At the r2SCAN+rVV10 level, the AgLiKSbSe2S2(001) surface [C2] shows a surface energy γ of 0.3 J/m^2.
At the r²SCAN level, ReCu2O5 [P-1] shows a volume per atom of 13 A^3/atom.